Simulation summary

Formula  Space group  Method  rms Fermi velocity [10⁵ m/s]  Plasma frequency anisotropy ωp,mid/ωp,min
Sc8B2C3  R-3m  DFT (r2SCAN)  2.73  6.3